{"compound": "Bi₂SbScTe₆", "space_group": "R3m", "method": "PBE+D3(BJ)", "hole mass (harmonic mean over directions) [m_e]": 0.122}
{"compound": "TiSnS4", "space_group": "P3m1", "system": "at 1.5 GPa", "method": "PBE+D3(BJ)", "remark": "doubtful: the gap is so narrow that the bands may be inverted", "hole mass (harmonic mean over directions) [m_e]": 0.608}